Computed values

Calculations on Cu interstitial defect near the interface between SiO$_2$ and the underlying Si$_3$N$_4$ (0.5 Å into the amorphous SiO2 from interface 2, bonded to 2 N + 2 O at charge +2, bonded to 1 N + 1 O + 2 Si at charge -1) with TASK (remark: one site in one model; a metastable level in HSE06; its depth differs with its charge; the same calculation in HSE06 missed its lab check) yield a transition level above valence band of amorphous Si3N4 (+1/0) of 2.44 eV.